Compound	Symmetry	Case	Theory	Result	measured
hexagonal Gd2O2S	No. 164	-	PBE	compression modulus 111 GPa	-
Li3Co5O10	No. 15	-	r2SCAN+U	maximum on-site magnetic moment 1.03 Bohr magnetons; magnetisation μ_0M 0.00 T; energetic preference for ferromagnetism over the lowest-lying alternative ordering -14 meV per magnetic atom	-
LiBaFeSe3	No. 2	-	the learned potential PET-OMATPES, at its own relaxed structure and not DFT's	equilibrium volume predicted by a machine-learned interatomic potential 26.58 A^3/atom; ML-potential energy of formation for structures optimised with the same potential -1.295 eV/atom; ΔE_MLIP vs. competing phases (all phases MLIP-relaxed) -6 meV atom⁻¹	-
RbAg3S2	No. 12	-	r2SCAN+rVV10	formation enthalpy -0.5 eV/atom	-
Na2CuAuBr6	No. 1	-	HSE06	calculated bandgap 0.6 eV	-
RbIr2Si2	No. 139	-	r²SCAN	crystallographic density D_x 8.02 g cm⁻³; energy relative to competing phases 77 meV atom⁻¹; cohesive energy 5.37 eV/atom; D(E_F) 0.36 per eV per atom	-
BaMg2IrH8	P-3m1	-	r²SCAN	volume per atom 11 A^3/atom	-
Cs2RbCrF6	No. 225	-	r²SCAN	maximum on-site magnetic moment 2.40 Bohr magnetons; magnetisation μ_0M 0.18 T; energetic preference for ferromagnetism over the lowest-lying alternative ordering 0.0 meV per magnetic atom	-
Mn2(SO4)3	No. 146	-	r2SCAN+rVV10	volume per atom 12 A^3/atom	-
AgScSe2	No. 164	-	HSEsol	net spin moment 0.0 μ_B/atom	-
B2 VFe	-	-	r²SCAN	maximum on-site magnetic moment 2.46 Bohr magnetons; magnetisation μ_0M 0.37 T; magnitude of the spin polarization at the Fermi level 33 %	ordered moment = 0.9 μB (for Fe, ordered alloy, sublattice average, slight atomic disorder, neutron diffraction), saturation moment per atom = 0.49 μB (CuZn type, 0 K, ordered state)
CsLa2I4Cl	No. 140	-	HSE06+D3	calculated bandgap 0.7 eV	-
Mn3Cu3As2N	No. 189	-	r²SCAN	crystallographic density D_x 6.88 g cm⁻³; cohesive energy 3.59 eV/atom; D(E_F) 0.21 per eV per atom	-
CsTlF3	No. 148	-	r2SCAN+rVV10	formation enthalpy -2.5 eV/atom	-
ScTl3	No. 194	NSP calculation	r²SCAN	formation enthalpy -0.1 eV/atom	-
Pd2RhTe2	No. 164	-	r2SCAN+rVV10	formation enthalpy -0.2 eV/atom	-